First-principles data

Ho2O2Se (space group P-3m1) / optB86b-vdW / density 8.66 g/cm³ / energy above competing phases -94 meV/atom
rock-salt yttrium monoselenide, non-spin-polarized / r2SCAN / density 5.84 g/cm³ / cohesive energy 5.33 eV/atom / states at Fermi level 0.498 per eV per atom
Pd4Au (space group I4/m) / r2SCAN / density 13.39 g/cm³ / energy above competing phases 4 meV/atom / cohesive energy 4.01 eV/atom / states at Fermi level 1.21 per eV per atom
Mn2Co3Si (space group Cmmm) / r2SCAN / density 7.82 g/cm³ / energy above competing phases 59 meV/atom / cohesive energy 4.53 eV/atom / states at Fermi level 0.41 per eV per atom
KHoS2 (space group R-3m) / r2SCAN / density 4.37 g/cm³ / energy above competing phases -210 meV/atom
ZnSnAsP (space group I212121) / r2SCAN+rVV10 / density 5.10 g/cm³ / energy above competing phases 4 meV/atom / cohesive energy 3.18 eV/atom
WAl (space group Fd-3m) / r2SCAN / density 11.64 g/cm³ / energy above competing phases 78 meV/atom / cohesive energy 5.85 eV/atom / states at Fermi level 0.18 per eV per atom
cesium tetrabromoaluminate (CsAlBr4) (space group Pnma) / r2SCAN+rVV10 / density 3.64 g/cm³ / energy above competing phases 5 meV/atom / cohesive energy 3.37 eV/atom
ZrFe5Si3 (space group Pnma) / r2SCAN / density 6.50 g/cm³ / energy above competing phases 22 meV/atom / cohesive energy 5.17 eV/atom / states at Fermi level 0.51 per eV per atom
CaPd2Si (space group Pnma) / r2SCAN / density 6.61 g/cm³ / energy above competing phases -27 meV/atom / cohesive energy 4.58 eV/atom / states at Fermi level 0.36 per eV per atom
Sr15Ge16RuO48 (space group I4mm) / r2SCAN / density 6.30 g/cm³ / energy above competing phases 126 meV/atom / cohesive energy 5.22 eV/atom / states at Fermi level 0.06 per eV per atom
In7RhSe20 (space group P1) / r2SCAN+rVV10 / density 5.31 g/cm³ / energy above competing phases 96 meV/atom / cohesive energy 3.19 eV/atom
HoAgTe2 (space group P-421m) / r2SCAN / density 7.44 g/cm³ / energy above competing phases 3 meV/atom [measured: HoAgTe2 (tetragonal, AgGdTe2 type): density = 7.6 g/cm³ (X-ray)]
Y15Ag16SbSe32 (space group P1) / HSE06 / density 5.90 g/cm³ / energy above competing phases 11 meV/atom
Cu2HgSiTeS3 (space group Cm) / r2SCAN / density 5.66 g/cm³ / energy above competing phases 91 meV/atom / cohesive energy 3.38 eV/atom
PdTl (space group P63/mmc) / r2SCAN / density 11.92 g/cm³ / energy above competing phases 35 meV/atom / cohesive energy 3.30 eV/atom / states at Fermi level 0.33 per eV per atom